Calculated properties

Lu-doped monoclinic HfO2 (P21/c) with Lu on 18.8% of cation sites and charge-compensating vacancies on 4.69% of O sites (unstressed, disorder represented by a single Hf26Lu6O61 quasirandom cell) was studied in HSE06 on r²SCAN+rVV10 geometries (remark: not checked against measurements), where its computed band gap (counting any defect levels) equals 5.25 eV. Within PBE0-D3(BJ), gaseous TeCl(OSiMe3) is found to have a dipole moment of 2.10 D, a HOMO energy of -6.16 eV, a computed HOMO-LUMO gap of 4.01 eV, a zero-point energy of 304.9 kJ/mol, a standard entropy at 298 K of 459 J/(mol K) and a harmonic wavenumber of the strongest infrared band of 887 cm-1. Within LC-ωPBE-D3(BJ)/SMD//B3LYP-D4, the aqueous cleavage of the Zn-O bond of Zn(OH)(H2O)2-OSn(OH)3 (a cluster model of an oxide of In, Ga, Zn or Sn, such as IGZO or ITO) by H2O2 (keeping its O-O bond) (3 additional explicit H₂O, etchant at 1 mol L⁻¹, path starting with binding of the new group at the metal center) (remark: this method missed its lab check; the metal has fewer neighbors than in many solids, so may react far more easily than its film; the metal may hold too few waters; ωB97M-V's barriers on metals are below measured ones; forms with a further bridge, which can be much lower, were left out) is found to have a Gibbs energy barrier at 25 °C (largest rise from the reactants or any minimum reached first) of 28.3 kJ/mol and a log10 of the Eyring rate per bond in s⁻¹ (25 °C, 1 mol/L of etchant) of 7.8. gaseous SiCl(NHtBu) (name: (tert-butylamido)chlorosilicon) was studied in ωB97M-V//ωB97X-D3(BJ) (remark: not checked against measurements), where its adiabatic electron affinity equals 0.10 eV. Within RPBE//rev-vdW-DF2, the reaction Ni(acac)2(g) + 2 SiH4(g) → NiSi2(s) + 3 C2H2(g) + 4 CO(g) + 8 H2(g) (acac: acetylacetonate) (remark: this method missed its lab check, putting depositions too far uphill) is found to have an electronic reaction energy of 10.67 eV, a reaction free energy with each gas at 1 bar (200 °C) of 1.16 eV, a reaction free energy with each gas at 1 bar (300 °C) of -0.50 eV and a reaction free energy with each gas at 1 bar (400 °C) of -2.18 eV. Within RPBE//rev-vdW-DF2, Al(CH3CH(CH2)CH3)2Cl adsorbed on Al/Co-terminated CoAl(110) (remark: the same calculation in rev-vdW-DF2 missed its lab check; some starts fell apart, so it may be short-lived) is found to have an adsorption energy (negative if bound) of -0.20 eV and a formation energy (against Al(s), CH4(g), HCl(g) and H2(g)) of 5.05 eV. Within ωB97M-V//r²SCAN+rVV10, the reaction Hf(NO3)4 → Hf(NO3)3* + NO3* on amorphous TiO2 with 4.1 OH/nm² (lateral cell area: 1.46 nm²) (remark: not checked against measurements; one patch of a glass that a learned potential made) is found to have a reaction energy (from the separated reactants to the adsorbed products, with the surface annealed) of -1.68 eV. Within transition-state theory on rev-vdW-DF2//r²SCAN+rVV10 (no better than guessing on published processes), the initial uptake of tricarbonyl(trimethylenemethane)ruthenium after the inhibitor trimethoxy(propyl)silane (100 Pa; a full layer wherever it stays) on a-WO3 (4.1 OH/nm², model of W native oxide) vs. a-SiO2 (4.1 OH/nm²) (precursor supplied at 10 Pa) (remark: this method missed its lab check on sticking probabilities; first steps on ideal surfaces, not a film's selectivity; one patch of a glass that a learned potential made; the reference surface relaxed to a lower form; the slab has a lower form; this approach missed its lab check on selectivity; uptake on oxidised W is rough) is found to have a log10 of the uptake rate on oxidised W over that on SiO2 (150 °C) of -10.3. Within ωB97X-D3(BJ), the gas-phase protolysis Ni(acac)2 + N2H4 → Ni(NH2NH)(acac) + Hacac (Hacac: acetylacetone (enol), acac: acetylacetonate) is found to have a H-N distance (reacting bond in the second reactant) of 1.02 Å and a H-N Mayer bond order (reacting bond in the second reactant) of 0.99. Within r²SCAN+rVV10, the reaction SiH4(g) → SiH3* + H* (dissociative adsorption; SiH3 goes to the Al adatom and H to the N rest atom) at an adatom and the nearest rest atom (bare Al and bare N) on Al-adatom-stabilized clean AlN(000-1)-(2×2) surface (1.00 nm² slab cell) (remark: this method missed its lab check on barriers; a lower path may exist) is found to have an activation barrier (from the adsorbed state) of 0.19 eV, a transition-state energy (relative to the separated reactants) of -0.47 eV and a reverse barrier of 2.15 eV. Within transition-state theory on HSE06-D3(BJ)//r²SCAN+rVV10, MoCl5 adsorbed on a full inhibitor layer of aniline (bound by aniline + OH* → C6H6N* + H2O; 2.3 per nm²), less one molecule per cell, on hydroxylated monoclinic ZrO2(-111) with 4.5 bridging OH nm⁻² (in-plane cell area 1.33 nm², pressure of the gas 10 Pa) (remark: not checked against measurements; with estimated vibrations) is found to have a log10 of the equilibrium fractional coverage by the intact molecule, ignoring reactions (400 °C) of 0.0. Within r²SCAN + Boltzmann transport with a constant relaxation time, beta-Ni3Sb (No. 225) (geometry optimized at the r²SCAN level) (remark: this method missed its lab check on Hall coefficients for a constant mean free path; the lattice has imaginary phonons at 295 K in one or more functionals) is found to have an ordinary weak-field Hall coefficient at 295 K (negative if electron-like) of 0.238 ×10⁻¹⁰ m³/C. Within PBEsol (partly with r²SCAN force constants) + T-matrix and Boltzmann transport, a substitutional Ga impurity at the Ge site in tetragonal GeO2 (direction-averaged, q = -1, n_def = 1e20 cm⁻³, carrier-phonon scattering not included) (remark: the same calculation in r2SCAN missed its lab check on dopants that give free carriers) is found to have a lattice thermal conductivity at 300 K (with only the defect's mass change) of 44.9 W/(m K). Within DD-r²SCAN, the Si self-interstitial in α-quartz SiO2 (No. 154) (lowest-energy structure taken separately for each charge) (remark: a doubtful state; depends on the cell's size; not checked against measurements) is found to have a pressure coefficient of the transition level's height above the valence band (+4/+2) of 63 meV/GPa and a pressure coefficient of the transition level's depth below the conduction band (+4/+2) of 66 meV/GPa. the third transition state in the aqueous cleavage of the Si-N bond of Si(NHSiH3)3-NH2 (a cluster model of silicon nitride) by water (helped by ethylenediamine) (3 further explicit waters, etchant at 1 mol/L, associative path; at this point: Si-N breaks) was studied in ωB97M-V/SMD//B3LYP-D4, where its Si-N Wiberg bond order (bond to the leaving group) equals 0.18, its intrinsic atomic orbital charge on the central Si equals 1.73 e and its intrinsic atomic orbital charge on the leaving N equals -0.81 e. The Re interstitial in Si (charge -1, spin 1, about Td symmetry, nucleus: Si with 4 Si at 2.36 Å, 6.08 Å from the atom with the most spin, mean of 24 alike) was studied in r²SCAN on HSE06 geometries (remark: sensitive to the k-mesh; the isotropic part lacks core polarization), where its isotropic ²⁹Si hyperfine coupling a equals -4.88 MHz and its axial ²⁹Si hyperfine coupling b (A∥ = a + 2b) equals -0.33 MHz. [Ru(HO2)(OH)(H2O)4]+ in water (octahedral, doublet, ligand bound by 1 O, protonated at O; ligand, in any protonation state: peroxide) was studied in B3LYP-D4/C-PCM with no outer waters, where its O-H bond length of the most positive H equals 0.972 Å, its zero-point energy equals 348.9 kJ/mol and its coordination number of Ru equals 6. Within r²SCAN with half a core hole, an O atom (neighbours Ga at 1.79 Å (which has 4 O), Zn at 1.93 Å (4 O), Zn at 1.94 Å (4 O); 3.59 Å from the defect) at an O vacancy (charge +2; the missing O was bonded to 1 In, 1 Ga and 2 Zn; nearest metals Ga at 2.0 Å, Zn at 2.1 Å, Zn at 2.6 Å, In at 2.7 Å and Zn at 3.2 Å) in amorphous In-Ga-Zn oxide (In:Ga:Zn = 1:1:4) (1 eV broadening, energy scale calibrated to ZnO's measured peak) (remark: such values missed their lab check; a learned potential made the glass; includes a lasting rearrangement of the glass) is found to have an onset of the O K-edge absorption (where the cross-section reaches 0.25 Mb) of 531.99 eV, a centroid of the O K-edge absorption (over 528 to 548 eV) of 539.09 eV, a peak energy of the O K-edge absorption (1st of 2 peaks) of 533.5 eV and a peak energy of the O K-edge absorption (2nd of 2 peaks) of 537.8 eV. An O atom (bonded to 2 In and 1 Ga at 1.83 to 2.11 Å) in low-density a-InGaZnO4 model with ρ = 5.24 g·cm⁻³ (defect-free quenched configuration #1) was studied in HSE06 on r²SCAN geometries (remark: such values missed their lab check; a learned potential made the glass), where its quadrupole coupling C_Q of ¹⁷O equals 6.14 MHz. An ordered monolayer of the thiol C11H22S (R-SH → RS* + H*, R = undec-10-enyl, H* on a surface anion) on clean monoclinic HfO2(-111) (molecular coverage 2.29 nm⁻², 1 per periodic cell) was studied in rev-vdW-DF2 (remark: this kind of calculation missed its lab check; such changes were mostly too negative), where its change in work function on coating (the step in the vacuum level, with no band bending) equals -0.75 eV. an N(Si)2 dangling-bond defect near the Si(001)/Si3N4 interface (3.0 Å into the amorphous Si3N4 from interface 1, total charge 0, reaction: N• + H2 → N-H + H) was studied in r2SCAN (remark: one path at one site in one model; the released atom ends up bonded, not free; an end point may not be fully relaxed; not checked against measurements), where its reverse barrier equals 1.07 eV. Within r2SCAN, charge-compensated Sr-doped tetragonal ZrO2 (P42/nmc) with Sr on 3.12% of cation sites and vacancies on 1.56% of O sites (-1% biaxial strain relative to the polar phase's (001) plane, lowest-energy orientation for this phase, one Zr31SrO63 SQS cell) (remark: the same calculation in r2SCAN+rVV10 missed its lab check) is found to have a mean static permittivity (at fixed strain) of 56.2, a static permittivity normal to the film (at fixed strain, with its fourfold axis in the film's plane) of 78.5, a lowest principal static permittivity (at fixed strain) of 21.3, a middle principal static permittivity (at fixed strain) of 58.4 and a highest principal static permittivity (at fixed strain) of 88.7. The initial uptake of RuO4 after the inhibitor butyl(dimethylamino)dimethylsilane (100 Pa; a layer with a one-molecule gap in each cell wherever it stays) on bare Ru(0001) versus amorphous SiO2 with 4.1 OH per nm² (precursor at 10 Pa) was studied in transition-state theory on r²SCAN+rVV10 (no better than guessing on published processes) (remark: this method missed its lab check on sticking probabilities; first steps on ideal surfaces, not a film's selectivity; one patch of a glass that a learned potential made; the slab has a lower form; this approach missed its lab check on selectivity; uptake on Ru(0001) may be too high; uptake on SiO2 may be too high), where its log10 of the uptake rate on Ru(0001) over that on SiO2 (150 °C) equals 10.3, its log10 of the uptake rate on Ru(0001) over that on SiO2 (250 °C) equals 9.0 and its log10 of the uptake rate on Ru(0001) over that on SiO2 (350 °C) equals 8.4. Within PBE0-D3(BJ)//ωB97X-D3(BJ), electron-impact cracking of TaClBr gas to TaCl⁺ + Br + 2e⁻ (remark: not checked against measurements; a ground state's spin is unsure) is found to have a thermochemical threshold energy at 0 K of 11.89 eV.